DFT results

We ran r2SCAN on LiSi₂BO₆ (P1) and found that its electronic dielectric permittivity ε_el (r2SCAN meta-GGA) is 2.51.

We ran r2SCAN on Tl2CdGeSe4 (I-42m) and found that its electronic dielectric permittivity ε_el (r2SCAN meta-GGA) is 8.42.

We ran r2SCAN on Si₂O₃Br₂ (I2₁3) and found that its electronic dielectric permittivity ε_el (r2SCAN meta-GGA) is 2.40.

We ran r2SCAN on LiScSe₂ (P4₂/mmc) and found that its electronic dielectric permittivity ε_el (r2SCAN meta-GGA) is 7.38.

We ran r2SCAN on Y₂(OH)₃F₃ (P6̄) and found that its electronic dielectric permittivity ε_el (r2SCAN meta-GGA) is 2.76.

When Cs₂NiCl₆ (Fm3̄m) is calculated with r2SCAN, the electronic dielectric permittivity ε_el (r2SCAN meta-GGA) is 3.65.

When K₂AgP (Cmcm) is calculated with r2SCAN, the electronic dielectric permittivity ε_el (r2SCAN meta-GGA) is 5.96.

We ran r2SCAN on Sr₂(SeO₃)(SeO₄) (P1̄) and found that its electronic dielectric permittivity ε_el (r2SCAN meta-GGA) is 2.91.

When LaHCl₂ (P6₃/mmc) is calculated with r2SCAN, the electronic dielectric permittivity ε_el (r2SCAN meta-GGA) is 3.24.

When KLiSO4 (P31c) is calculated with r2SCAN, the electronic dielectric permittivity ε_el (r2SCAN meta-GGA) is 2.19.

We ran r2SCAN on CsLiHg₂Br₆ (P1) and found that its electronic dielectric permittivity ε_el (r2SCAN meta-GGA) is 3.63.

When NaCl-type silver monoiodide is calculated with r2SCAN, the electronic dielectric permittivity ε_el (r2SCAN meta-GGA) is 6.45. Experimentally, AgI (phase not stated) has an electronic permittivity of 4.9.

When chalcopyrite magnesium silicon nitride is calculated with r2SCAN, the electronic dielectric permittivity ε_el (r2SCAN meta-GGA) is 4.16.

We ran r2SCAN on cesium hexaiodostannate(IV) double perovskite and found that its electronic dielectric permittivity ε_el (r2SCAN meta-GGA) is 4.65.

We ran r2SCAN on Rb₄SnCl₆ (R3̄c) and found that its electronic dielectric permittivity ε_el (r2SCAN meta-GGA) is 2.79.

When dipotassium hexafluorostannate (K₂SnF₆) (P3̄m1) is calculated with r2SCAN, the electronic dielectric permittivity ε_el (r2SCAN meta-GGA) is 2.06.

We ran r2SCAN on Al(N3)3 (R-3) and found that its electronic dielectric permittivity ε_el (r2SCAN meta-GGA) is 2.19.

We ran r2SCAN on NbO₂I (Pnma) and found that its electronic dielectric permittivity ε_el (r2SCAN meta-GGA) is 5.87.

We ran r2SCAN on Cu₄TiS₄ (I4̄2m) and found that its electronic dielectric permittivity ε_el (r2SCAN meta-GGA) is 9.15.

We ran r2SCAN on BaLa₂S₄ (I4̄2d) and found that its electronic dielectric permittivity ε_el (r2SCAN meta-GGA) is 6.51.

We ran r2SCAN on Na3PS4 (I-43m) and found that its electronic dielectric permittivity ε_el (r2SCAN meta-GGA) is 3.86.

When Cd2TeSe (R3m) is calculated with r2SCAN, the electronic dielectric permittivity ε_el (r2SCAN meta-GGA) is 7.22.

We ran r2SCAN on SrCa₂SiH₂ (Pnma) and found that its electronic dielectric permittivity ε_el (r2SCAN meta-GGA) is 10.16.

We ran r2SCAN on monazite-type anhydrous calcium sulfate and found that its electronic dielectric permittivity ε_el (r2SCAN meta-GGA) is 2.72. In the lab, CaSO4 (anhydrite, Cmcm) shows an electronic permittivity of 2.5 (polycrystal, optical frequencies).